Simulation summary

[LAK on r2SCAN geometries] InGaZnO4 in a low-density amorphous state at 5.24 g/cm³, O atom (bonded to 1 In, 2 Ga and 1 Zn at 1.83 to 2.29 Å), pristine, quenched model 3 (remark: such values missed their lab check; a learned potential made the glass): ¹⁷O quadrupole coupling C_Q (eQV_zz/h) = -3.30 MHz